r²SCAN on HSE06 geometries gives a substitutional cobalt impurity at the gallium site in InGaZnO4 (P2/m) (Ga and Zn ordered in rows, charge +1, spin 3/2, about Cs symmetry, nucleus: Co with 5 O at 1.84 to 1.96 Å, part of the defect and with the most spin) (remark: transition-metal guests' couplings missed their lab check; the ground state is unsure; the orbital term is left out, and may be large; in a test radical the isotropic part was over 25% off the all-electron value) a one-third of the trace of the ⁵⁹Co hyperfine tensor of -118 MHz and a b(⁵⁹Co) (defined by A∥ = a + 2b) of 68.9 MHz. HSE06 gives Co on Ga's site in wurtzite GaN (P63mc) (charge -1, spin 3/2, about C3v symmetry, nucleus: Co with 4 N at 2.02 to 2.03 Å, part of the defect and with the most spin) (remark: transition-metal guests' couplings missed their lab check; the orbital term is left out, and may be large) a one-third of the trace of the ⁵⁹Co hyperfine tensor of -118 MHz and a b(⁵⁹Co) (defined by A∥ = a + 2b) of -2.22 MHz.